DFT results

[PET-OMat-S (machine-learned potential)] Ta5Cr4Ni (space group P4/mmm): C44 = 47.50 GPa, ν (Hill average) = 0.367, aggregate compressional wave velocity VP = 4.713 km/s, S-wave velocity of the polycrystalline material = 2.163 km/s, θD from the mean sound velocity = 295.6 K